Calculated properties

oxygen at the Σ5 (310)[001] symmetric tilt grain boundary in fcc rhodium, 1 solute atom per 0.91 nm² | r²SCAN (remark: not checked against measurements) | ΔE_seg,FS from interstitial bulk Rh, minimum-energy site on either fracture surface, negative if bound: -3.45 eV